First-principles data

[DFT (PBEsol)] Nb (niobium), +1.6% biaxial (110) strain at constant perpendicular cell length: density of states within about 0.2 eV of the Fermi energy = 1.571 states/eV per atom, avg. Fermi velocity vF = 5.441 10⁵ m/s, ΔE vs. the undeformed cell = 9.807 meV per atom, mean in-plane stress σ∥ (positive = tensile) = 5.846 GPa
[DFT (r2SCAN)] Fe4Ni3Pt2 (space group Imm2): density = 11.70 g/cm3, mean NN distance = 2.522 Å, lattice parameter a = 3.600 Å, length of lattice vector b = 7.964 Å, lattice parameter c = 7.820 Å, Ni-site bond length averaged over the 12 nearest neighbours = 2.579 Å
[rVV10] NaLiV2S4 (space group P-3m1, trigonal), in the NaLiTa2S4 lattice (remark: doubtful: the gap is so narrow that the bands may be inverted): electron band mass = 1.01 m_e
[hybrid DFT (HSE06)] MnFePt4Ga2 (space group P4/mmm, tetragonal): calculated bandgap energy = 0.00 eV